Computed values

[r²SCAN+rVV10] Ba-doped tetragonal (P42/nmc) HfO2 with Ba on 6.25% of cation sites and compensating vacancies on 3.12% of O sites, polar-phase (111) in-plane lattice, ε∥ = 0%, this phase in its lowest-energy epitaxial orientation, single quasirandom Hf30Ba2O62 supercell (remark: the tetragonal cell is distorted, and is tetragonal only on average): ⟨Z*⟩ of Ba = 2.84 e, ⟨Z*⟩ of Hf = 5.19 e, ⟨Z*⟩ of O = -2.60 e